WSiC2 (R3m, No. 160) was studied in DFT-PBEsol, where its V/N equals 12 A^3/atom.

Within DFT (LDA), the (11-20) face of HfWN2 (P-6m2, No. 187) (4.4 Å film) is found to have a workfunction of 4.3 eV.